Calculations on the hydrogen interstitial (H_i) in the vicinity of the SiO2–4H-SiC(11-20) interface (d = 1.8 Å into a-SiO2 (interface 1), coordination 1 O for charge +1 and 1 O for charge -1, Fermi level at the 4H-SiC valence-band maximum, μ from H2 molecules) with DFT-HSE06 (remark: one site in one model; its rebonding leaves an atom further out short of a bond; the defect moves or rebonds away from this site; its depth differs with its charge; not checked against measurements) yield a formation energy (q = +1) of -2.73 eV.
With HISS, we obtain for O_i in a-In-Ga-O (In:Ga = 1:5) (site where the defect resides as a peroxide in charge state 0, first O coordinated by Ga (2.00, 2.02 Å), second O by Ga (1.86 Å) and In (2.52 Å), Fermi level at the conduction band minimum, relative to ½O2) (remark: a learned potential made the glass; not checked against measurements, and a related check on crystals missed; one site in one model; includes a lasting rearrangement of the glass) a defect formation energy, q = -2 of -2.49 eV.